{"formula": "orthorhombic O2Si (100)", "sg": "Pna21", "case": "10.2 Å film", "xc": "DFT (LDA)", "valence band maximum below the vacuum level [eV]": 7.20, "measured": "O2Si (amorphous): ionisation energy 9.4 eV"}
{"formula": "cubic Ba2O6SnZr", "sg": "Fm-3m", "case": "neutral tin vacancy, 40-atom cell, from the pure elements", "xc": "DFT-PBE", "defect formation energy [eV]": 10.55}
{"formula": "zincblende CdO (110)", "case": "9.0 Å film", "xc": "HSE06+D3(BJ)", "CBM depth below vacuum [eV]": 4.89}
{"formula": "orthorhombic O4SiSn", "sg": "Cmmm", "case": "substitutional chlorine on the oxygen site (3-fold site), 1 in 16", "xc": "DFT-r2SCAN", "remark": "doubtful: it includes the strain energy of another functional's geometry", "substitution energy [eV]": 7.04}